{"compound": "Sc2CI2", "space_group": "P-3m1, trigonal", "system": "(0001)-plane biaxial strain: -0.5%", "method": "PET-OMat-S+D3(BJ) (machine-learned potential)", "volume [Å³ per atom]": 22.4}
{"compound": "MoPt4Se10", "space_group": "C2/m, monoclinic", "method": "MVS", "density of states within about 0.4 eV of the Fermi level [states/eV per atom]": 0.204, "spin polarisation near the Fermi level [%]": 55.94, "largest spin moment on one atom [μB]": 2.072}